Compound, Symmetry, Case, Functional, Result
TaW2MoSe8, Pmm2, "neutral W vacancy (site 2 of 2), 24-atom cell", PBE, D(E) averaged from about 0.4 eV below to about 0.4 eV above EF 0.604 states/eV per atom
MnCoPtNi, Imma, -, PBEsol, D(E) averaged from about 0.4 eV below to about 0.4 eV above EF 1.205 states/eV per atom; degree of spin polarisation around EF 11.50 %; largest single-site spin moment (m_max) 2.897 μ_B
ordered Sn0.5Ge0.5Se, No. 26, -, HSEsol, calculated lowest direct band-gap energy E_dir 1.391 eV
GaSc2N3, No. 71, "(010)-oriented surface, 6.8 Å film", PBE, mean nearest-neighbor separation 2.186 angstrom; vertical distance between the film's topmost and bottommost nuclei 4.476 angstrom; shortest nearest-neighbor distance 2.133 angstrom